Simulation summary

r2SCAN+rVV10 predicts that the reaction Br* + H* → HBr(g) (recombinative desorption) at two neighbouring top atoms (Si-Br and Si-H) on otherwise H-passivated Si(111) surface (computational cell spanning 1.15 nm^2) (remark: this method missed its lab check on barriers; the products lie above the transition state; the saddle covers only part of the step) has an activation energy of 2.99 eV and a maximum rise in energy from any state to a later one on the full reaction and desorption profile of 3.29 eV. HSE06-D3(BJ)//r2SCAN+rVV10 gives the reaction NH3(g) → NH2* + H* (dissociative adsorption; NH2 goes to the Ga atom and H to the N atom) at two top atoms that face each other across a trough (bare Ga and bare N) on bare GaN(10-10) (1.32 nm² simulation cell) (remark: r2SCAN+rVV10 missed its lab check on barriers) an activation energy with respect to the adsorbed reactant of 0.21 eV, a ΔE‡ measured from the infinitely separated reactants of -1.43 eV and a reverse barrier height E_b,rev of 0.27 eV. rev-vdW-DF2//r2SCAN+rVV10 gives the etch step *GaCl + HCl(g) → *GaCl-Cl + H (on 1 Sb) (HCl splitting its H-Cl bond; once the site has reacted with 1 HCl) on clean GaSb(110) (lateral cell size: 1.58 nm²) (remark: not checked against measurements; a higher saddle may lie on the way; the saddle covers only a later part of the step) a reaction barrier measured from the adsorbed initial state of 0.28 eV and a transition-state energy minus the sum of the isolated reactant energies of -0.29 eV. HSE06-D3(BJ)//r2SCAN+rVV10 predicts that the reaction Si2H6(g) → Si2H5* + H* (dissociative adsorption) at neighbouring atoms of two dimers in one row (bare Ge and bare Ge) on 2×1-reconstructed clean Ge(001) (2.56 nm² simulation cell) (remark: r2SCAN+rVV10 missed its lab check on barriers) has an activation energy with respect to the adsorbed reactant of 0.62 eV, a ΔE‡ measured from the infinitely separated reactants of -0.11 eV, a reverse barrier height E_b,rev of 1.49 eV and an overall energy barrier (largest rise from any state to a later one) of 0.62 eV. RPBE//r2SCAN+rVV10 gives the reaction O-H* + O-SiH2I* → (O)2SiH2* + HI (later ligand exchange; following O-H* + SiH2I2 → O-SiH2I* + HI; the grafted Si is bonded to one O of the surface) on amorphous InGaZnO4 with 6.9 OH per nm² (1.16 nm² cell) (remark: r2SCAN+rVV10 missed its lab check on barriers; one patch of a glass that a learned potential made; the forward barrier counts from a state in which a bond has already changed; the saddle may be that of another motion) a highest minimum-to-saddle barrier of 0.74 eV, a reverse barrier from an intermediate of 1.00 eV and a maximum uphill energy along the full pathway through desorption, from any state to any later one of 0.74 eV. HSE06-D3(BJ)//r2SCAN+rVV10 predicts that the reaction O-H* + Sb(NMe2)3 → O-Sb(NMe2)2* + HNMe2 (first ligand exchange) on hydroxylated (0001) surface of α-Al2O3 with a bridging OH density of 15.3 nm⁻² (1.37 nm² simulation cell) (remark: r2SCAN+rVV10 missed its lab check on barriers) has an activation energy with respect to the adsorbed reactant of 0.74 eV, a ΔE‡ measured from the infinitely separated reactants of -0.26 eV and an energy barrier of the reverse surface reaction, from adsorbed products of 0.44 eV. r2SCAN+rVV10 gives the reaction Nb-O + NH3 → Nb-NH2 + H-O of one molecule with one Nb-O bond in vitreous Nb2O5 (at a typical Nb–O–Nb linkage of 110°, breaking bond 2.05 Å, target Nb bonded to 7 O, leaving O to 2 Nb) (remark: barely checked against measurements; a learned potential made the glass; other bonds change too; probably about 0.2 eV too low, to judge by coupled cluster on molecules; the search is unsure in glasses with a metal; includes the molecule's move from another atom, where it may react more easily; the attacked bond doesn't fully break) an activation energy relative to the molecule's lowest-energy state next to the bond of 2.08 eV. HSE06-D3(BJ)//r2SCAN+rVV10 gives the reaction GaCl3(g) + H* → GaCl2* + HCl(g) (exchange with a surface group; the molecule's Cl atom bonds to the surface group's H atom, and the rest of the molecule stays on the surface) at a surface N atom on H-precovered InN(000-1) (H coverage of 3/4 monolayer, surface supercell of 1.30 nm²) (remark: not checked against measurements; the saddle may be that of another motion) an activation energy with respect to the adsorbed reactant of 3.12 eV, a ΔE‡ measured from the infinitely separated reactants of -0.67 eV, a reverse barrier from an intermediate of 0.35 eV and a maximum uphill energy along the full pathway through desorption, from any state to any later one of 3.41 eV. rev-vdW-DF2//r2SCAN+rVV10 gives the reaction O-H* + AlMe3 → O-AlMe2* + CH4 (first ligand exchange) on Si0.5Ge0.5(100), each dimer Si-OH/Ge-H, with the orientation alternating between the two sides of the row (1.22 nm² simulation cell) (remark: r2SCAN+rVV10 missed its lab check on barriers; one random arrangement of the alloy) an activation energy with respect to the adsorbed reactant of 0.55 eV, a ΔE‡ measured from the infinitely separated reactants of -0.68 eV and an energy barrier of the reverse surface reaction, from adsorbed products of 1.50 eV. ωB97M-V//r2SCAN+rVV10 predicts that the etch step (*N)2(*NH)Si(NH2) + HF(g) + MeOH(g) → (*N)2(*NH)SiF + CH3OH(g) + NH3(g) (HF replacing NH2, with MeOH as the proton's relay) on NH2/NH-terminated β-Si3N4(0001) (6.0 and 6.0 nm⁻², respectively) (in-plane supercell area: 1.50 nm2) (remark: r2SCAN+rVV10 missed its lab check on barriers; other bonds change too) has a reaction barrier with respect to the adsorbed reactant of 1.01 eV. r2SCAN+rVV10 gives the reaction Te(C2H5)2(g) → TeC2H5* + C2H5* (dissociative adsorption; TeC2H5 goes to the Ga atom and C2H5 to the As atom) at two bonded surface atoms (bare Ga and bare As) on clean GaAs(110) (1.35 nm² cell) (remark: this method missed its lab check on barriers) an activation energy with respect to the adsorbed reactant of 1.86 eV, a ΔE‡ measured from the infinitely separated reactants of 0.45 eV and a reverse barrier height E_b,rev of 2.02 eV. r2SCAN on r2SCAN+rVV10 geometries gives the reaction Si-O + HF → Si-F + H-O of one molecule with one Si-O bond in amorphous Na2Si2O5 (mean over 3 typical bonds) (remark: barely checked against measurements; a learned potential made the glass; probably about 0.2 eV too low, to judge by coupled cluster on molecules; the search is unsure in glasses with a metal; includes the molecule's move from another atom, where it may react more easily; at some sites a higher saddle may lie on the way) an activation energy relative to the molecule's lowest-energy state next to the bond of 1.50 eV. r2SCAN+rVV10 predicts that the etch step *AsH2 + *AsH → *As + AsH3(g) (AsH3 forming from AsH2 and a neighbouring AsH; once the site has reacted with 3 HCl) on clean In0.5Ga0.5As(110) (lateral cell size: 1.46 nm²) (remark: not checked against measurements; a higher saddle may lie on the way; the alloy is an ordered stand-in; the initial surface may have a lower form; the saddle covers only a later part of the step) has an energy barrier of 1.34 eV. rev-vdW-DF2//r2SCAN+rVV10 gives the reaction O-SiH2(NEt2)* + H2O → O-SiH(NEt2)(OH)* + H2 (co-reactant's ligand exchange; following O-H* + SiH2(NEt2)2 → O-SiH2(NEt2)* + HNEt2; the grafted Si is bonded to one O of the surface) on α-cristobalite SiO2(101) slab with 4.9 single Si–OH groups per square nanometer of surface (computational cell spanning 1.63 nm^2) (remark: r2SCAN+rVV10 missed its lab check on barriers; a higher saddle may lie on the way) a ΔE‡ relative to the adsorbed reactants of 1.47 eV, an energy of the activated complex with the isolated reactants taken as zero of 0.79 eV and a reverse energy barrier from the product state before desorption of 1.27 eV. RPBE//r2SCAN+rVV10 gives the etch step (*C)3CH + H(g) → (*C)2CH2 + *C• (H• breaking the C-C back bond) on H-covered diamond(111) at 1 monolayer (H : top C = 1:1) (lateral cell size: 0.88 nm²) (remark: r2SCAN+rVV10 missed its lab check on barriers; a lower path may exist; semilocal DFT tends to lower or remove radicals' barriers) a reaction barrier measured from the adsorbed initial state of 2.15 eV, a transition-state energy minus the sum of the isolated reactant energies of 2.22 eV, a back-reaction barrier of 0.45 eV and an overall energy barrier (largest rise from any state to a later one) of 2.22 eV. r2SCAN+rVV10 gives the etch step *ZnF + *O + HF(g) + H2O(g) → *ZnF-F + *O-H + H2O(g), where F is shared with Zn and Zn (HF splitting its H-F bond over ZnF and O, with H2O as the proton's relay) on fluorinated wurtzite ZnO(0001), with 5.6 bridging F per nm² (at a site with one O that starts bonded to Zn at 1.94, Zn at 2.01, Zn at 2.04 and Zn at 2.05 Å, 1.08 nm² cell) (remark: not checked against measurements; a barrierless path may exist; a higher saddle may lie on the way; the barrier may be largely the molecule's release from another site; the polar slab has an unscreened field; the saddle covers only a later part of the step) a reaction barrier measured from the adsorbed initial state of 1.01 eV, a transition-state energy minus the sum of the isolated reactant energies of -1.20 eV and a largest forward energy span between any two states of the reaction profile, including desorption of 1.19 eV. r2SCAN+rVV10 predicts that the reaction Ga(C2H5)3(g) + H* → Ga(C2H5)2* + C2H6(g) (exchange with a surface group; the molecule's C atom bonds to the surface group's H atom, and the rest of the molecule stays on the surface) at a surface P atom on H-covered GaP(001)-2×2 (1 H/dimer, cell area 1.18 nm²) (remark: not checked against measurements) has an activation energy with respect to the adsorbed reactant of 0.84 eV, a ΔE‡ measured from the infinitely separated reactants of -0.37 eV and an energy barrier of the reverse surface reaction, from adsorbed products of 1.12 eV. RPBE//r2SCAN+rVV10 gives the reaction PH3(g) + CH3* → PH2* + CH4(g) (exchange with a surface group; the molecule's H atom bonds to the surface group's C atom, and the rest of the molecule stays on the surface) at a surface In atom at the trench's edge on otherwise clean InAs(001)-β2(2×4) (a neighbouring As bears H, 2.96 nm² cell) (remark: not checked against measurements) an activation energy with respect to the adsorbed reactant of 1.21 eV, a ΔE‡ measured from the infinitely separated reactants of 1.13 eV and an energy barrier of the reverse surface reaction, from adsorbed products of 1.41 eV. r2SCAN+rVV10 gives the etch step ClF3(g) → ClF2 (near the surface, with no covalent bond to it) + F (on 3 Mo), where the ClF2 is held as an anion (ClF3 breaking its Cl-F bond) on monolayer MoS2, with one top S in 16 missing (1.40 nm² cell) (remark: not checked against measurements; no saddle was found; the barrier from the intact adsorbed state is unknown) an activation energy relative to the start of the reaction path of 0.00 eV. rev-vdW-DF2//r2SCAN+rVV10 gives the reaction F* + H* → HF (ligand's removal by adsorbed hydrogen; following HF → F* + H*) on bare W(110) (1.13 nm² cell) (remark: not checked against measurements) an activation barrier of 1.67 eV, an energy barrier of the reverse surface reaction, from adsorbed products of 0.08 eV and a maximum uphill energy along the full pathway through desorption, from any state to any later one of 1.89 eV. rev-vdW-DF2//r2SCAN+rVV10 predicts that the etch step *TaF2 + *F → TaF3(g) (the Ta is an adatom, and takes F from the terrace) on Ta(110) + 3.3 F nm⁻² (terrace) (in-plane supercell area: 1.23 nm2) (remark: not checked against measurements) has an activation barrier of 0.99 eV and a reverse barrier from an intermediate of 0.21 eV. PBE0-D3(BJ) on r2SCAN+rVV10 geometries gives the reaction Si-H + NH3 → Si-NH2 + H2 of one molecule with one Si-H bond in Si-rich a-SiN:H with 13 at.% H (Si52N56H16 model) (at one 1.48 Å bond picked as typical, with the attacked Si bonded to H at 1.48, N at 1.75, N at 1.77 and Si at 2.41 Å, and the leaving H to 1 Si) (remark: barely checked against measurements; the glass is a bond-switching model; other bonds change too; probably about 0.2 eV too low, to judge by coupled cluster on molecules; includes the molecule's move from another atom, where it may react more easily) an activation energy relative to the molecule's lowest-energy state next to the bond of 2.12 eV. rev-vdW-DF2//r2SCAN+rVV10 predicts that the ligand transfer F* + AlCl(CH3)2 → Cl* + AlF(CH3)2, which hands Cl to a top Hf atom (originally bonded to 6 F) on amorphous form of HfOF2 (in-plane supercell area: 1.39 nm2) (remark: r2SCAN+rVV10 missed its lab check on barriers; a lower path may exist; one site of one small amorphous model; the barrier may be largely the molecule's release from another site) has a reaction barrier with respect to the adsorbed reactant of 0.96 eV, a relative energy of the transition state, with the separated reactants as zero of -0.68 eV, a transition-state energy relative to the adsorbed products of 1.04 eV and an effective activation energy E_a,eff (largest uphill climb from any state to a later one, desorption included) of 1.75 eV. HSE06-D3(BJ)//r2SCAN+rVV10 predicts that the reaction O-Ta(NMe2)4* + H2O → O-Ta(NMe2)3(OH)* + HNMe2 (co-reactant's ligand exchange; following O-H* + Ta(NMe2)5 → O-Ta(NMe2)4* + HNMe2; the grafted Ta is bonded to one O and one OH of the surface) on hydroxylated monoclinic HfO2(-111), with 2.3 terminal OH and 2.3 bridging OH per nm² (1.31 nm² cell) (remark: r2SCAN+rVV10 missed its lab check on barriers; a barrierless path may exist; the barrier may be largely the molecule's release from another site) has an activation energy with respect to the adsorbed reactant of 1.26 eV, a ΔE‡ measured from the infinitely separated reactants of 0.30 eV and an energy barrier of the reverse surface reaction, from adsorbed products of 0.60 eV. RPBE//r2SCAN+rVV10 predicts that the reaction O-H* + O-ZrBr3* → (O)2ZrBr2* + HBr (later ligand exchange; following O-H* + ZrBr4 → O-ZrBr3* + HBr; the grafted Zr is bonded to two O and one OH of the surface) on hydroxylated monoclinic ZrO2(-111) with 4.5 bridging OH/nm² (1.33 nm² simulation cell) (remark: r2SCAN+rVV10 missed its lab check on barriers; may be largely strain; the saddle may be that of another motion) has an activation energy from an intermediate of 1.35 eV, a reverse barrier from an intermediate of 1.38 eV and a maximum uphill energy along the full pathway through desorption, from any state to any later one of 1.40 eV. RPBE//r2SCAN+rVV10 gives the ligand transfer F* + AlCl(CH3)2 → CH3* + AlFCl(CH3), which hands CH3 to a top Sc atom (originally bonded to 5 F; already with 1 CH3 in place of as many F) on fivefold site on the (100) surface of ScF3 (in-plane supercell area: 1.62 nm2) (remark: r2SCAN+rVV10 missed its lab check on barriers; a higher saddle may lie on the way; a lower path may exist; other bonds change too) a reaction barrier with respect to the adsorbed reactant of 1.89 eV, a relative energy of the transition state, with the separated reactants as zero of 1.00 eV and a transition-state energy relative to the adsorbed products of 0.28 eV. HSE06-D3(BJ)//r2SCAN+rVV10 gives the etch step *Al + *OH + HCl(g) → *Al-Cl + H2O(g) (HCl turning OH into H2O) on AlN(0001) with 3 OH + 1 H2O per four top-layer Al atoms, one on each (lateral cell size: 1.00 nm²) (remark: not checked against measurements; a higher saddle may lie on the way; other bonds change too; the polar slab has an unscreened field; the saddle covers only a later part of the step; the saddle may be that of another motion; the surface is metastable, as it has a lower form) an activation energy relative to the start of the reaction path of 0.51 eV and a transition-state energy minus the sum of the isolated reactant energies of -0.38 eV. RPBE//r2SCAN+rVV10 gives the etch step *MoF5 + *F → MoF6(g) (the Mo is an adatom, and takes F from the terrace) on Mo(110) with 8.0 F per nm² on its terrace (1.12 nm² cell) (remark: not checked against measurements; a higher saddle may lie on the way; a lower path may exist; the saddle may be that of another motion) an activation barrier of 1.42 eV and an effective activation energy E_a,eff (largest uphill climb from any state to a later one, desorption included) of 2.16 eV. r2SCAN+rVV10 gives the etch step Cl2(g) → Cl (on 2 Au) + Cl (on 3 Au) (Cl2 breaking its Cl-Cl bond) on clean Au(111) slab (in-plane supercell area: 1.16 nm2) (remark: not checked against measurements; a structure isn't fully relaxed) an activation energy from the initial state of 0.00 eV, a relative energy of the transition state, with the separated reactants as zero of -0.62 eV, a transition-state energy relative to the final state, E_TS − E_FS of 2.08 eV and an overall barrier (largest rise from any state to a later one) of 0.00 eV. r2SCAN+rVV10 gives the etch step *RuI + *I → RuI2(g) (the Ru is an adatom, and takes I from the terrace) on Ru(0001) with 1.0 I per nm² on its terrace (1.01 nm² cell) (remark: not checked against measurements; the initial surface has a lower form) an activation barrier of 0.14 eV. HSE06-D3(BJ)//r2SCAN+rVV10 gives the etch step (*NH)(*O)SiF2 + HCl(g) → (*O)SiClF2···*NH2 (HCl adding across the Si-N back bond; once the site has reacted with 1 HF) on a-Si2N2O with coverages of 1.7 nm⁻² for NH2, 3.4 nm⁻² for OH and 3.4 nm⁻² for NH (reactant geometry at the Si center: r(Si-F) = 1.58, 1.60 Å, r(Si-O) = 1.62 Å, r(Si-N) = 1.68 Å, in-plane cell area 1.18 nm²) (remark: r2SCAN+rVV10 missed its lab check on barriers; a higher saddle may lie on the way; a proton is already shared or passed in the adsorbed state; its edge-sharing tetrahedra may be unusually reactive; one patch of a glass that a learned potential made; one site of one small amorphous model; other bonds change too; the saddle covers only a later part of the step; the surface is metastable, as it has a lower form) a reaction barrier measured from the adsorbed initial state of 0.79 eV. r2SCAN+rVV10 predicts that the reaction WCl4* → WCl3* + Cl* (further dissociation; following WCl5 → WCl4* + Cl*; the grafted W is bonded to seven Cu of the surface) on clean (111) surface of Cu (0.88 nm² simulation cell) (remark: not checked against measurements) has an activation barrier of 0.35 eV and a reverse barrier height E_b,rev of 0.07 eV.